{"compound": "Ag2PF6", "space_group": "C2/c", "method": "r²SCAN", "spectral width of the indefinite-permittivity range [eV]": 1.91}
{"compound": "Mg3Pd", "space_group": "P6_3cm", "method": "r²SCAN", "spectral width of the indefinite-permittivity range [eV]": 0.00}